Calculated properties

Calculations on C8H6Se2 in P21/c (at 6 GPa) with rVV10 yield a volume of 9.7 Å³/atom.